{"compound": "gaseous HfEtCl2", "system": "name: dichloro(ethyl)hafnium", "method": "binary-encounter-Bethe (BEB) theory on Hartree-Fock orbitals with an ωB97M-V threshold", "remark": "not checked against measurements; Hartree-Fock's electronic state may differ from DFT's", "total electron impact ionisation cross-section at 50 eV [Å²]": 15.3, "total electron impact ionisation cross-section at 70 eV [Å²]": 16.0, "total electron impact ionisation cross-section at 100 eV [Å²]": 15.4, "total electron impact ionisation cross-section at 200 eV [Å²]": 12.0, "total electron impact ionisation cross-section at 500 eV [Å²]": 6.92, "total electron impact ionisation cross-section at 1000 eV [Å²]": 4.17}
{"compound": "reaction Mo(N(CH3)2)(NH2)* + H* → Mo(NH2)* + HN(CH3)2* on Mo/N-terminated β-Mo2N(001)", "method": "r²SCAN+rVV10//rev-vdW-DF2", "remark": "the same calculation in rev-vdW-DF2 missed its lab check; the saddle is only one stage's, and another may be higher; DFT didn't follow the whole path", "transition-state energy relative to the separately adsorbed reactants [eV]": 1.63}
{"compound": "reaction CuCl* → Cu* + Cl* on Al-terminated θ-CuAl2(001) precovered with 4.1 CH3 per nm²", "system": "surface cell area 1.46 nm²", "method": "harmonic transition-state theory on rev-vdW-DF2", "remark": "this method missed its lab check on clean surfaces' barriers; the surface itself rearranges; an adsorbed atom has sunk below the surface; no saddle, as the path falls straight to the products", "log10 of the site-normalized backward rate constant in s⁻¹ at unit coverages, 300 °C": 7.4}
{"compound": "cubic aluminium (Al)", "space_group": "No. 225", "system": "decohesion at a (111) layer of molybdenum atoms substituting for aluminum, Γ_Mo = 3.63 nm⁻² (1 per 4 primitive 2D cells), cell charge q = 0, cleaved between atomic planes spaced by 2.30 Å", "method": "RPBE on rescaled r²SCAN geometries", "remark": "not checked against measurements", "rigid ΔW_sep per Mo atom (doped minus pure crystal) [eV]": 0.68, "peak cohesive stress in unrelaxed cleavage, approximated by the stress at r2SCAN's peak-stress opening [GPa]": 13.6, "peak traction change Δσ_max/σ_max,0 relative to the pure crystal (estimated at the r²SCAN peak opening) [%]": 26.2}
{"compound": "two-atom system of uncharged W and Os in free space", "system": "for the lowest-energy unrestricted determinant found", "method": "scalar-relativistic Hartree-Fock", "remark": "unlike r2SCAN's", "net unpaired electron count at an internuclear distance of 0.45 Å": 0.00, "net unpaired electron count at an internuclear distance of 0.9 Å": 4, "net unpaired electron count at an internuclear distance of 1 Å": 4, "net unpaired electron count at an internuclear distance of 1.1 Å": 4, "net unpaired electron count at an internuclear distance of 1.2 Å": 4}
{"compound": "amorphous SiO2 surface with an OH density of 4.1 nm⁻²", "system": "bis(cyclopentadienyl)ruthenium adsorbed on a full inhibitor layer of butylphosphonic acid (bound by BuPO3H2 + OH* → PC4H10O3* + H2O; 3.4 per nm²), 1.45 nm² supercell", "method": "transition-state theory on r²SCAN+rVV10", "remark": "not checked against measurements; one patch of a glass that a learned potential made; the slab has a lower form; with estimated vibrations", "Arrhenius desorption activation energy of the intact molecule at 250 °C [eV]": 0.70, "log10 of the desorption prefactor of the molecularly adsorbed species in s⁻¹ at 250 °C": 16.3, "log10(k_des/s⁻¹) for molecular desorption at 150 °C": 8.0, "log10(k_des/s⁻¹) for molecular desorption at 250 °C": 9.6, "log10(k_des/s⁻¹) for molecular desorption at 350 °C": 10.7}
{"compound": "initially bare Cu(111), after adsorbing 13.7 F per nm²", "system": "0.66 nm² cell", "method": "r²SCAN+rVV10", "remark": "a rebuilt layer, which a real surface needn't reach", "Q_Bader (mean, before modification) of surface Cu that ends up bonded to 1 added F [e]": -0.02, "Q_Bader (mean, after modification) of surface Cu bonded to 1 added F [e]": 0.26, "d_bb(Cu–Cu), mean over intact back bonds, before modification, surface Cu bonded to 1 added F [angstrom]": 2.513, "average backbond length to Cu after the modification for surface Cu bound to 1 of the added F (intact backbonds only) [angstrom]": 2.520}
{"compound": "4H-SiC", "space_group": "P63mc", "system": "Mg on Si's site next to interstitial H, 4H polytype, charge +1, spin 1, on the quasi-cubic site of Si, about Cs symmetry, nucleus: C with 3 Si at 1.85 to 1.87 Å and 1 Mg at 2.13 Å, with the most spin, mean of 2 alike", "method": "PBEsol on HSE06 geometries", "isotropic ¹³C hyperfine coupling constant [MHz]": 9.81, "axial component b of the carbon-13 hyperfine tensor (A∥ = a + 2b) [MHz]": 13.4, "site spin magnetisation (Voronoi-cell integration) [electrons]": 0.299}
{"compound": "cubic gallium monoarsenide (GaAs)", "space_group": "No. 216", "system": "Fe_Ga at the ESF on the (111) plane, net charge 0 e", "method": "HSE06 on r²SCAN geometries (VASP)", "remark": "not checked against measurements", "E_seg at the site nearest the fault plane, negative for binding [eV]": -0.011, "E_seg at the most stable site near the fault, negative for binding [eV]": -0.026}
{"compound": "oxidative attack of aqueous HO2⁻ on the Ge–H bond of GeH3-H", "system": "microsolvated by 3 additional waters, 1 mol/L etchant, concerted oxidation", "method": "ωB97M-V/C-PCM//B3LYP-D4", "remark": "this method missed its lab check; probably too high, as this functional overestimates saddles with a long O-O bond", "Gibbs energy of the transition state relative to the separated reactants (Ge-O forms, H-O forms, Ge-H breaks, O-O breaks and H transfer, 25 °C) [kJ/mol]": 146.9}
{"compound": "Zn in place of one Ni atom 5.0 Å below the Ni/Si-terminated NiSi(010) surface", "system": "axes b < a < c", "method": "r²SCAN+rVV10 on rescaled rev-vdW-DF2 geometries", "remark": "the same calculation in rev-vdW-DF2 missed its lab check on pure metals", "formation energy of substitutional Zn on the Ni site, referenced to solid Zn and ferromagnetic solid Ni [eV]": 2.13}
{"compound": "O2* → 2 O* on C2H5-precovered Ru(10-15) (5.9 C2H5/nm²)", "system": "surface cell area 1.35 nm²", "method": "optB88-vdW//rev-vdW-DF2", "remark": "the same calculation in rev-vdW-DF2 missed its lab check on clean surfaces' barriers; the layer has a lower arrangement that the search missed; the layer rearranges into a higher form than its reference, and a lower one may exist; the search may have missed a lower arrangement of the layer; any barrier to entering the layer is left out", "transition-state energy referenced to the vapor-phase reactant [eV]": -2.02}
{"compound": "AlEt3 adsorbed on fluorinated α-Al2O3(0001), with 15.3 bridging F per nm²", "system": "0.73 intact molecules per nm²", "method": "r²SCAN+rVV10", "minimum nonbonded Al(ads)···F(surf) distance [angstrom]": 3.34}
{"compound": "CH3 adlayer on the Si/Ti-terminated C54-TiSi2(131) surface (a < b < c)", "system": "surface cell area 1.11 nm²", "method": "rev-vdW-DF2", "work function Φ at 0.9 nm⁻² [eV]": 4.18, "mean atoms-in-molecules (Bader) net charge per adsorbate at 0.9 per square nanometre [e]": -0.68, "work function Φ at 2.7 nm⁻² [eV]": 3.89, "mean atoms-in-molecules (Bader) net charge per adsorbate at 2.7 per square nanometre [e]": -0.69, "work function Φ at 5.4 nm⁻² [eV]": 3.49, "mean atoms-in-molecules (Bader) net charge per adsorbate at 5.4 per square nanometre [e]": -0.70}
{"compound": "aqueous conversion of [Ti(SO4)2(H2O)4] (pentagonal bipyramidal, singlet, ligand bound by 3 sulfuryl O) to [Ti(SO4)2(H2O)4] (octahedral, singlet, ligand bound by 2 sulfuryl O)", "system": "ligand, in any protonation state: sulfate", "method": "PBE0-D3(BJ)/SMD//B3LYP-D4 with no outer waters", "remark": "not checked against measurements", "standard Gibbs energy change at 25 °C [kJ/mol]": -6.1}
{"compound": "polar orthorhombic (Pca21) ZrO2 with Zn on 3.12% of the cation sites and W on 3.12% of the cation sites", "system": "stress-free, one quasi-random Zr30ZnWO64 cell, single domain, axis 1 the long one and 3 along the polarization as counted from fluorite", "method": "r²SCAN+rVV10", "remark": "not checked against measurements", "second-order elastic constant C11 [GPa]": 343, "second-order elastic constant C22 [GPa]": 371, "second-order elastic constant C33 [GPa]": 364, "second-order elastic constant C23 [GPa]": 121, "second-order elastic constant C13 [GPa]": 99, "second-order elastic constant C12 [GPa]": 131}
{"compound": "cubic magnesium monoxide (MgO)", "space_group": "No. 225", "system": "point defect Ge_Mg, neutral charge state", "method": "PBEsol", "isotropic on-site force constant of Ge [eV/Å²]": 11.2}
{"compound": "non-crystalline In–Ga–Zn oxide with [In]:[Ga]:[Zn] = 4:1:1", "system": "O atom (bonded to 3 In and 1 Zn; 2.57 Å from the defect) at an O vacancy holding one H (charge -1; as H on metal; the missing O was bonded to 4 In; nearest metals Ga at 1.7 Å, In at 1.7 Å, In at 1.8 Å, In at 3.2 Å and Zn at 3.6 Å)", "method": "LAK on r²SCAN geometries", "remark": "such values missed their lab check; a learned potential made the glass; it may ionize in a larger cell; metals trap two of the electrons, and in HSE06 such forms are almost never as stable as charge +1", "¹⁷O quadrupole coupling constant (C_Q) [MHz]": 1.29}
{"compound": "InGaZnO4 in the amorphous state", "system": "In atom (neighbours O at 2.12, 2.13, 2.18 and 2.24 Å; nearest metal Ga at 2.79 Å; 1.79 Å from the defect) with the most spin in its sphere at an O vacancy holding one H (charge 0; as H on metal; the missing O was bonded to 1 In, 1 Ga and 1 Zn; nearest metals Ga at 1.6 Å, In at 1.8 Å, Ga at 2.6 Å, Ga at 3.5 Å and Ga at 3.6 Å)", "method": "LAK on r²SCAN geometries", "remark": "a learned potential made the glass; the structure isn't a minimum in HSE06; this form is never the stable one in HSE06", "s-orbital spin population in the atom's PAW sphere [electrons]": 0.075, "p-orbital spin population in the atom's PAW sphere [electrons]": 0.085, "d-projected spin population within the atomic PAW sphere [electrons]": 0.009}
{"compound": "gas-phase reaction Nb(OMe)5 → NbH(OMe)4 + HCHO", "method": "transition-state theory on PBE0-D3(BJ)", "remark": "not checked against measurements; the saddle lies below the separated products", "log10 of the high-pressure-limit unimolecular rate constant k∞ in s⁻¹ at 200 °C": -9.0, "log10 of the high-pressure-limit unimolecular rate constant k∞ in s⁻¹ at 300 °C": -5.1, "log10 of the high-pressure-limit unimolecular rate constant k∞ in s⁻¹ at 400 °C": -2.3}
{"compound": "the reaction Si2H6* + F* → SiH3SiH2* + HF* on Si-terminated Mo3Si(110)", "method": "harmonic transition-state theory on r²SCAN+rVV10//rev-vdW-DF2", "remark": "the same calculation in rev-vdW-DF2 missed its lab check on barriers; an adsorbate has partly split", "log10 of the forward rate constant in site⁻¹ s⁻¹ at 200 °C and unit coverages": -0.4, "log10 of the forward rate constant in site⁻¹ s⁻¹ at 300 °C and unit coverages": 1.9, "log10 of the forward rate constant in site⁻¹ s⁻¹ at 400 °C and unit coverages": 3.6, "log10 of the site-normalized backward rate constant in s⁻¹ at unit coverages, 300 °C": 6.5}
{"compound": "ferroelectric orthorhombic zirconium(IV) oxide", "system": "point defect Bi_Zr", "method": "HSE06", "nearest-neighbour distance d_NN of Bi (neighbour: O), charge +1 [angstrom]": 2.04, "off-center distance of the Bi dopant, charge state +1 [angstrom]": 0.05, "nearest-neighbour distance d_NN of Bi (neighbour: O), charge -1 [angstrom]": 2.19, "off-center distance of the Bi dopant, charge state -1 [angstrom]": 0.09}
{"compound": "clean (2×1)-reconstructed Si0.75Ge0.25(001) under −1.0% epitaxial strain, matched to Si", "system": "reaction SiH4(g) → SiH3* + H* (dissociative adsorption) at the two atoms of one dimer (bare Si and bare Si), 2.36 nm² surface cell", "method": "RPBE//r²SCAN+rVV10", "remark": "not checked against measurements; one random arrangement of the alloy", "E_ads before reaction (negative = bound) [eV]": -0.01, "energy change on going from the separated reactants to the product [eV]": -1.61}
{"compound": "SiBrI2 adsorbate on the silicon-terminated (112) face of tetragonal-phase WSi2", "method": "rev-vdW-DF2", "net atoms-in-molecules (AIM) charge of the adsorbate [e]": -0.37, "adsorbate-induced work function change, one adsorbate per 1.24 nm² [eV]": -0.14, "highest harmonic wavenumber of the adsorbate [cm-1]": 390}
{"compound": "a-GaZnO (Ga:Zn = 1:2)", "system": "H atom (neighbours Ga at 1.65 Å (which has 3 O), Zn at 1.95 Å (3 O), Zn at 2.25 Å (3 O); nearest O at 2.75 and 2.83 Å) at an O vacancy holding one H (charge 0; as H on metal; the missing O was bonded to 1 Ga and 3 Zn; nearest metals Ga at 1.8 Å, Zn at 2.1 Å, Zn at 2.2 Å, Zn at 3.0 Å and Ga at 3.3 Å)", "method": "r2SCAN", "remark": "not checked against measurements; a learned potential made the glass; this form is never the stable one in HSE06", "A_iso(¹H) [MHz]": 15.7, "smallest-magnitude principal value of the ¹H hyperfine tensor [MHz]": 12.5, "principal hyperfine parameter A_ii of ¹H (second largest in magnitude) [MHz]": 12.7, "¹H hyperfine coupling tensor principal component (largest in magnitude) [MHz]": 21.9}
{"compound": "cubic ruthenium monoaluminide (RuAl)", "space_group": "No. 221", "system": "freestanding [110]-oriented nanowire, 0.8 nm in diameter,, 16 atoms per unit cell, composition Al8Ru8", "method": "r2SCAN", "fraction of bulk bonds broken in the ideal cut (bond cutoff 3.1 Å) [%]": 34, "share of atoms with fewer nearest neighbours than in the bulk (ideal cut) [%]": 88}
{"compound": "gaseous Rh(CO)(NH3)", "system": "name: ammine(carbonyl)rhodium", "method": "ωB97M-V//ωB97X-D3(BJ)", "remark": "not checked against measurements; unsure, as CCSD(T) disagrees", "vertical electron affinity EA_v [eV]": 0.37, "adiabatic electron affinity EA_ad [eV]": 0.50, "negative-ion vertical detachment energy [eV]": 0.64}
{"compound": "Bi on Sn's site in free-standing monolayer 1T-SnSe2", "method": "rev-vdW-DF2", "remark": "such values missed their lab check", "transition level ε(0/+) measured from the VBM [eV]": 0.11, "transition level ε(0/+) measured down from the CBM [eV]": 0.60, "vacuum-referenced (+1/0) charge transition level [eV]": -6.06, "transition level ε(−/0) measured from the VBM [eV]": 0.33, "transition level ε(−/0) measured down from the CBM [eV]": 0.38, "vacuum-referenced (0/-1) charge transition level [eV]": -5.85}
{"compound": "threefold-coordinated Ga atom with one dangling bond and three N neighbours, near the interface between HfO2 and GaN(0001)", "system": "0.7 Å into the GaN from interface 1, the Ga face, (0001), of GaN against HfO2, total charge 0, reaction: Ga• + H2 → Ga-H + H", "method": "HSE06", "remark": "one path at one site in one model; the released atom ends up bonded, not free; a doubtful saddle; no saddle lies above both ends; not checked against measurements", "ΔE‡ (forward) [eV]": 0.87}
{"compound": "gaseous SnF2(OH)2", "system": "name: difluorodihydroxotin", "method": "ωB97M-V without VV10//ωB97X-D3(BJ)", "remark": "not checked against measurements", "mean static electronic polarizability volume α′ [Å^3]": 6.37}
{"compound": "gas-phase dissociative electron attachment e⁻ + AlCl(NMe2)2 → AlCl(NMe2)⁻ + NMe2", "method": "r²SCAN-D4//ωB97X-D3(BJ)", "remark": "not checked against measurements", "thermochemical threshold at 0 K [eV]": 2.01}
{"compound": "α-Ga2O3", "space_group": "R-3c", "system": "interstitial Cl", "method": "HSE06", "remark": "a lower state may be missing; the host's gap may be too narrow; this method missed its lab check", "transition level ε(+/3+) measured from the VBM [eV]": 1.41, "transition level ε(+/3+) measured down from the CBM [eV]": 3.22}